First-principles data

PtOS [P3m1] / rev-vdW-DF2 / lowest optical phonon at the zone centre (negative if imaginary): 352.9 cm⁻¹
Ag₂HgI₄ [I4̄], (001)-plane biaxial strain: +2.4%, cell clamped out of plane / PBEsol / lowest optical phonon at the zone centre (negative if imaginary): 28.42 cm⁻¹